First-principles data

crystal; space group; functional; D_calc [g/cm3]; decomposition energy ΔE_d (compound minus competing phases) [meV per atom]; cohesion energy [eV per atom]
Rb2ThBr6; P21/c, No. 14; r2SCAN+rVV10; 4.37; -42; 3.90